DFT results

We ran r²SCAN on La2FeRhGe4 in Amm2, #38 (under biaxial strain of -0.75% in the (010) plane) and found that its strain energy Es is 1.345 meV/atom and its mean in-plane stress (negative in compression) is -1.389 GPa.

We ran GGA-PBEsol on HfO2 in Pbcn, #60 (+1.5% strain along [001], no Poisson relaxation) (remark: doubtful: two programs disagree under PBEsol) and found that its strain energy Es is 2.284 meV/atom.

When Hf3IrPdIn3 in P-6 (-2% biaxial strain in the (11-20) plane) is calculated with PET-OMat-S (machine-learned potential), the strain energy Es is 8.729 meV/atom and the mean in-plane stress (negative in compression) is -3.515 GPa.

When Ba2Cu2AsSbF2 in P4mm, #99 (ε_biax = +2.4% in the (001) plane, all other strains zero) is calculated with PET-MAD-S 1.6 (machine-learned potential), the strain energy Es is 8.695 meV/atom and the mean in-plane stress (negative in compression) is 2.536 GPa.